Crystal	System	Method	Remark	¹¹⁵In C_Q [MHz]
amorphous InGaZnO$_4$ with a low mass density of 5.53 g cm⁻³	In atom (bonded to 6 O at 2.06 to 2.43 Å), pristine, quenched model 3	r²SCAN with semicore states	such values missed their lab check, which had only other elements; a learned potential made the glass	-210